Calculated properties

r²SCAN+rVV10 run on P-6m2 MoC(11-20) on R-3 CaPtF6(01-12) (remark: this method failed a lab check: work of separation) finished: work per unit area to separate the interface into two free surfaces = 2.32 J m⁻²
r²SCAN+rVV10 run on Ga2O3(0001) [R-3c] with an AlF3(10-11) [R-3c] overlayer finished: work per unit area to separate the interface into two free surfaces = 1.15 J m⁻², minimum atom–atom distance between film and substrate = 1.82 angstrom, interfacial dipole energy = 3.59 eV